Calculated properties

Task: estimate the r2SCAN meta-GGA result for an added Co atom in a-Si<sub>4</sub>O<sub>5</sub>N<sub>2</sub> (charge +1, mean over cells' lowest sites) (remark: a learned potential made the glass).
Answer: Bader partial charge of cobalt 0.71 e and total magnetic moment 2 Bohr magnetons